Simulation summary

HSE06 predicts that Pd2B (Pnnm, #58) (-1% uniaxial strain along [001]) has a density of states within about 0.2 eV of the Fermi energy of 0.210 states/eV per atom, a strain energy of 0.515 meV atom⁻¹ and a tension-positive uniaxial stress of -1.719 GPa.

HSE06 gives TiPtZnIn (F-43m, #216) a density of states within about 0.2 eV of the Fermi energy of 0.390 states/eV per atom, a mean Fermi velocity ⟨v_F⟩ of 4.915 10⁵ m/s, a G_VRH of 29.12 GPa, an aggregate Young's modulus Y (VRH) of 81.90 GPa, an elastic tensor component C11 of 157.1 GPa and an elastic tensor component C12 of 139.5 GPa.